Computed values

ωB97M-V/SMD//B3LYP-D4 with 12 explicit outer waters run on aqueous [Sn(NH3)(OH)(H2O)2]⁺, seesaw, singlet finished: combined IAO charge of all outer-sphere H2O molecules = 0.08 e
ωB97M-V/SMD//B3LYP-D4 with 12 explicit outer waters run on [Pt(NH2OH)2(H2O)2]2+ in water, square planar, singlet, ligand bound by 2 amine N, protonated at O on N ×2; ligand, in any protonation state: hydroxylamine finished: combined IAO charge of all outer-sphere H2O molecules = 0.58 e
ωB97M-V/SMD//B3LYP-D4 with 12 explicit outer waters run on aqueous [Ge(C2H4O2)(OH)4]²⁻, octahedral, singlet, ligand bound by 2 alcohol O; ligand, in any protonation state: ethylene glycol finished: combined IAO charge of all outer-sphere H2O molecules = -0.83 e
ωB97M-V/SMD//B3LYP-D4 with 12 explicit outer waters run on [Pd(C3H2O4)2]²⁻ dianion in the aqueous phase, square planar, singlet, ligand bound by 4 carboxyl O; ligand, in any protonation state: malonate finished: combined IAO charge of all outer-sphere H2O molecules = -0.62 e
ωB97M-V/SMD//B3LYP-D4 with 12 explicit outer waters run on [Hf(C5HF6O2)(OH)3(H2O)] in water, octahedral, singlet, ligand bound by 2 carbonyl O; ligand, in any protonation state: hexafluoroacetylacetonate finished: combined IAO charge of all outer-sphere H2O molecules = 0.10 e
ωB97M-V/SMD//B3LYP-D4 with 12 explicit outer waters run on aqueous [Al(C10H13N2O8)(H2O)], octahedral, singlet, ligand bound by 2 amine N and 3 carboxyl O, protonated at carboxyl O; ligand, in any protonation state: ethylenediaminetetraacetate finished: combined IAO charge of all outer-sphere H2O molecules = -0.08 e